Computed values

[DFT-LDA] Fr₂Te₂Zn (C2/c): computed maximum gap around the Fermi energy = 1.454 eV, computed HOMO-LUMO energy gap ΔE_HL = 1.454 eV